We ran DFT (r2SCAN) on a (311)-oriented KBaRhMoO6 surface [F-43m, no. 216] (remark: may be polar) and found that its surface energy σ is 1.3 J m-2.

We ran DFT (r2SCAN) on AgCuF3 [Pnma, no. 62] and found that its volume per atom is 12 Å3/atom.

When InMo3S3 [P63/m, no. 176] is calculated with a learned potential, on slabs that it relaxed and DFT didn't, the average surface energy of the equilibrium crystal shape from slabs relaxed with a machine-learned potential rather than DFT is 0.40 J m-2, the fractional contribution of the dominant facet family to the Wulff surface area, using MLFF-relaxed rather than DFT-relaxed slabs is 84 %, the equilibrium crystal shape (ECS) flatness (slabs relaxed by ML potential, not DFT) is 1, the Wulff shape elongation (MLIP-relaxed slabs, no DFT relaxation) is 4.62 and the equilibrium morphology sphericity (slabs optimised by ML potential, not by DFT) is 0.73.

We ran DFT (r2SCAN) on La8Ru3Si12 [P-6m2, no. 187] and found that its volume per atom is 23 Å3/atom.

When HfMoGa6 [Cmmm, no. 65] is calculated with DFT (r2SCAN), the magnetization M is 0.0 μ_B/atom.

When a (11-22)-oriented Ti3V2As3 surface [P63/mcm, no. 193] is calculated with r²SCAN+rVV10, the vacuum work function is 4.0 eV.

When a neutral copper-site vacancy in Sr2CuAsTe [P63/mmc, no. 194] is calculated with DFT (r2SCAN), the net moment change per monovacancy (ΔM_vac) is 0.00 Bohr magnetons.

We ran DFT (r2SCAN) on YAuO2 [R-3m, no. 166] and found that its CB to CB+1 separation ΔE at the CBM k-point is 1.87 eV, its minimum energy spacing between the highest and second-highest valence bands near the band edge is 0.48 eV, its hole effective mass in the lightest direction is 0.74 m₀, its effective hole mass m_h* along the direction of largest mass is 5.10 m₀, its splitting between the spin-up and spin-down valence band maxima is 0.00 eV and its splitting between the top two valence bands at the VBM is 0.59 eV.

We ran RPBE on a (110)-oriented B2 LiAu surface (remark: on (110), next to Au) and found that its final-state energy E_FS for H2 dissociation (adjacent fragments, RPBE) is 0.34 eV.

We ran DFT (r2SCAN) on Cu2CdO4 [I41/amd, no. 141] and found that its heat of formation is -0.8 eV/atom.

When VNi4Cu2Pb [I-4m2, no. 119] is calculated with DFT (r2SCAN), the D_calc is 9.44 g/cc, the energy of cohesion is 4.29 eV/atom and the total density of states (TDOS) at E_F is 0.599 per eV per atom.

We ran the RPA on parting layers (on PBEsol's orbitals, with r²SCAN+rVV10's spacing and relaxation) on SnONH [R3m] and found that its RPA interlayer binding energy is 43.3 meV/Å^2.

When Sr2CaO3 [P-3m1, no. 164] is calculated with hybrid DFT (HSE06), the theoretical smallest direct gap is 5.05 eV and the theoretical energy gap including spin-orbit interaction is 4.83 eV.

When TaIr4Sn [I4/mmm, no. 139] is calculated with DFT (r2SCAN), the magnetization M is 0.0 μ_B/atom.

We ran DFT (r2SCAN) on a (111)-oriented HfGe53 surface [F-43m, no. 216] (remark: may be polar) and found that its surface energy σ is 1.1 J m-2.

We ran hybrid DFT (HSE06) on Ca6NiCu5As6 [P-62m] and found that its heat of formation is -0.9 eV/atom.

When Li3LuN2 [Ia-3, no. 206] is calculated with DFT (r2SCAN), the shear modulus G is 54 GPa and the modulus of elasticity is 136 GPa.

We ran r²SCAN+D4 on Ag7RhC32N24 [P1, no. 1] and found that its heat of formation is 0.5 eV/atom.

When Sc3Rh5B2 [P4/mbm, no. 127] is calculated with DFT (r2SCAN), the magnetization M is 0.0 μ_B/atom.

When the (20-21) surface of LaGd [P63/mmc] is calculated with DFT (r2SCAN), the surface energy σ is 0.8 J m-2.

We ran DFT (r2SCAN) on TiWC2 [P63/mmc] and found that its shear modulus G is 243 GPa and its modulus of elasticity is 585 GPa.

When a (010)-oriented B3AsP2 surface [Cc, no. 9] is calculated with r²SCAN+rVV10, the surface energy σ is 2.0 J m-2.

We ran hybrid DFT (HSE06) on Mg2PdO4 [P1] and found that its theoretical E_g is 2.1 eV.

When Ti2CoAl3 [Pmm2, no. 25] is calculated with DFT (r2SCAN), the volume per atom is 15 Å3/atom.